{"compound": "V8Au", "space_group": "I4/mmm", "system": "+1% biaxial strain in the (001) plane", "method": "PET-OMat-S (machine-learned potential)", "lowest Γ-point phonon frequency excluding acoustic modes (imaginary reported as negative) [cm^-1]": 102.6}
{"compound": "CaCu2O4", "space_group": "I41/a, no. 88", "system": "on the lattice of SrCu2O4", "method": "PBEsol", "calculated bandgap [eV]": 0.6}
{"compound": "YRu2RhB2", "space_group": "Cmmm, no. 65", "method": "LDA", "N(E) within ~0.2 eV of E_F [states/eV per atom]": 0.552}
{"compound": "SrCaIr4Ge4", "space_group": "Cmmm, no. 65", "system": "+1.5% biaxial strain in the (001) plane, other dimensions held", "method": "r2SCAN", "mean nearest-neighbour (NN) spacing [Å]": 2.627, "minimum first-shell coordination distance d_min of Ge [Å]": 2.466, "maximum first-shell Ge–neighbour separation r_max [Å]": 2.814}
{"compound": "NiO", "space_group": "R-3m, no. 166", "system": "-3% uniaxial strain along [1-100]", "method": "PBEsol", "lattice constant a [Å]": 2.864, "lattice parameter c [Å]": 7.184, "density ρ [g/cm3]": 7.151, "mean nearest-neighbour (NN) spacing [Å]": 2.042, "minimum first-shell coordination distance d_min of Ni [Å]": 2.042, "maximum first-shell Ni–neighbour separation r_max [Å]": 2.062, "experimental value": "unstrained NiO (NaCl type, rhombohedrally distorted, R-3m): a = 4.18 Å; unstrained NiO (trigonal, R-3m): density = 6.79 g/cm³ (296 K, X-ray density)"}
{"compound": "BaMgNa2V2O8", "space_group": "P-3", "method": "r2SCAN+D3(BJ)-ATM", "ε(0)": 11}
{"compound": "SnSi3", "space_group": "P-4m2, no. 115", "system": "+3% uniaxial strain along [100], other dimensions held", "method": "evGW0@r2SCAN", "calculated direct gap E_g,dir [eV]": 0.744}
{"compound": "MgHgZnCdTe4", "space_group": "Cm, no. 8", "system": "-2% biaxial strain in the (010) plane", "method": "PBEsol+D3", "calculated direct gap E_g,dir [eV]": 0.848}